Calculated properties

compound  space group  theory  distance from the electrons' edge to the other spin's [eV]  electrons' distance to the next band at their edge [eV]  holes' least distance to the next band, among the states near their edge [eV]  hole mass in the lightest direction [mₑ]  hole mass in the heaviest direction [mₑ]  distance from the holes' edge to the other spin's [eV]
Pb3O2(OH)2  I-4  r²SCAN  0.00  0.01  0.00  6.26  6.52  0.00